First-principles data

## CaMnSb2 (P4/nmm), (100) slab, 4.3 Å thick
HISS results
remark: not the ground state
density of states within about 0.2 eV of the Fermi energy: 0.118 states/eV per atom
largest local magnetic moment (spin contribution): 4.473 μ_B

## MnNi3 (I4/mmm)
PBEsol results
remark: not the ground state
density of states within about 0.2 eV of the Fermi energy: 1.740 states/eV per atom
mean Fermi velocity ⟨vF⟩: 1.580 10⁵ m/s
largest local magnetic moment (spin contribution): 2.769 μ_B
measured: MnNi3 (phase not stated): ordered moment 3.2 μB (for Mn, ordered alloy, approximate, neutron diffraction and magnetization)

## Sc2TeSe (R-3m)
HSE06 results
density of states within about 0.2 eV of the Fermi energy: 0.425 states/eV per atom
mean Fermi velocity ⟨vF⟩: 3.962 10⁵ m/s

## HfTa2Ge2 (P4/mbm), (101) surface, 12.5 Å film
PBEsol results
density of states within about 0.2 eV of the Fermi energy: 0.477 states/eV per atom

## U2Ir2In (P4/mbm)
PBEsol+SOC results
density of states within about 0.2 eV of the Fermi energy: 2.076 states/eV per atom
largest local magnetic moment (spin contribution): 0.419 μ_B
highest atom-resolved orbital moment mL in absolute value: 0.717 μ_B

## Mg3Au2Ag2 (R-3m), (0001) slab, 6.7 Å thick
PBEsol results
density of states within about 0.2 eV of the Fermi energy: 0.343 states/eV per atom

## TiCoAl (Cmcm), (001) surface, 8.0 Å film
HSE06 results
density of states within about 0.2 eV of the Fermi energy: 0.529 states/eV per atom

## Sc4ZrNi5 (P4/mmm), (110) surface, 6.6 Å film
PBEsol results
density of states within about 0.2 eV of the Fermi energy: 0.716 states/eV per atom

## Sc8Te (P-62m), (10-10) slab, 7.2 Å thick
r²SCAN results
density of states within about 0.2 eV of the Fermi energy: 1.413 states/eV per atom

## Ba4PoI4 (C2/m)
r²SCAN+SOC results
density of states within about 0.2 eV of the Fermi energy: 0.442 states/eV per atom

## ScV2B6 (P6/mmm), (10-10) slab, 13.6 Å thick
PBEsol results
density of states within about 0.2 eV of the Fermi energy: 0.294 states/eV per atom

## Ru3PtGeSi3 (P4mm), (110) slab, 4.2 Å thick
PBEsol results
remark: doubtful
density of states within about 0.2 eV of the Fermi energy: 0.535 states/eV per atom

## WPt2Ni2 (C2/m), (100) slab, 9.0 Å thick
BEEF-vdW results
density of states within about 0.2 eV of the Fermi energy: 0.889 states/eV per atom

## Y2PtTe (R-3m)
HSE06 results
density of states within about 0.2 eV of the Fermi energy: 0.465 states/eV per atom
mean Fermi velocity ⟨vF⟩: 3.687 10⁵ m/s

## TaNb2Mo5 (I4/mmm), (100) slab, 11.2 Å thick
HSE12s results
density of states within about 0.2 eV of the Fermi energy: 0.634 states/eV per atom

## CuInSn2 (P4/mmm)
HSEsol results
density of states within about 0.2 eV of the Fermi energy: 0.372 states/eV per atom